Calculated properties

| formula | space group | system | functional | remark | result |
|---|---|---|---|---|---|
| Au₈CaNi₄ | C2/m | neutral gold self-interstitial, 26-atom cell | r²SCAN | doubtful: a label or description may not fit the structure that was computed | electronic density of states near the Fermi level (within about 0.4 eV) 0.650 states/eV per atom |
| Ti3Ta4NbC4 | P3m1 | W substituting for Nb, 1 in 4 | HSE | doubtful: it includes the strain energy of another functional's geometry | substitution energy 0.63 eV |
| Sc3PdGa2 | - | (101) film, about 9 Å thick ({310} on the underlying cubic axes), with Pb for the outermost Ga | MS-PBEl | - | WF 3.47 eV |
| PtGe2 | Fm-3m | (111) surface, 10.4 Å film | GGA-PBEsol | - | WF 4.39 eV |
| Cl₆GeK₂ | I4/m | neutral interstitial hydrogen atom, 36-atom cell, from the pure elements | LDA | doubtful: it includes the strain energy of another functional's geometry | E_form 0.37 eV |
| Co₅NiPt₆ | Immm | - | GGA-PBEsol | - | bulk modulus 252 GPa |
| GaN₈ScY₆ | R-3m | neutral yttrium self-interstitial, 48-atom cell, from the pure elements | optPBE-vdW | doubtful: it includes the strain energy of another functional's geometry | E_form 6.57 eV |
| AgGe₃Sr | I4mm | - | PET-OMat-S (machine-learned potential) | - | heat of formation -0.30 eV atom⁻¹ |
| O₁₄PbSrTi₆ | Pm | - | GW (G0W0@HSE06) | - | calculated E_g 4.00 eV |
| ordered AlP₀.₈Sb₀.₂ | Cm | - | HSE | - | calculated max. energy gap near E_F 1.260 eV; calculated occupied-unoccupied gap 1.260 eV |
| Hf₃Mg₃Zr | P6₃/m | neutral magnesium monovacancy, 28-atom cell | GGA-PBEsol | - | electronic density of states near the Fermi level (within about 0.4 eV) 0.904 states/eV per atom |
| Co₃IrRu | Imm2 | - | vdW-DF-cx | - | electronic density of states near the Fermi level (within about 0.2 eV) 1.426 states/eV per atom; spin polarization near E_F 9.57 %; maximum site-projected spin moment 0.658 μB |
| CCo₄Ga₂Mn₂ | - | (101) thin film, about 8 Å thick (on the ordered crystal's own axes), with Ni for the outermost Co | r²SCAN | - | calculated E_g 0.00 eV |
| AgMg₂Ni(110) surface | P4/mmm | 15.2 Å film | HSE | doubtful: it includes the strain energy of another functional's geometry | γ_surf 1.06 J/m^2 |
| CuMoTi₆ | I4/mmm | neutral copper monovacancy, 32-atom cell, from the pure elements | r²SCAN | - | E_form 1.79 eV |
| GeNiZr₄(100) surface | I422 | 13.0 Å film | r²SCAN | - | mean NN distance 2.714 Å; height difference between the highest and lowest nuclei in the film 11.52 Å; shortest nearest-neighbor distance 2.613 Å |